## BiC2O3 (#12), biaxially strained by -2.4% in the (100) plane
HSE06+D3 results
cell parameter a: 10.30 Å
cell parameter along the b axis: 7.718 Å
unit-cell parameter c: 4.209 Å
volumetric mass density: 5.599 g/cm^3
⟨dNN⟩: 1.539 Å
shortest Bi–neighbor distance in the first coordination shell: 2.120 Å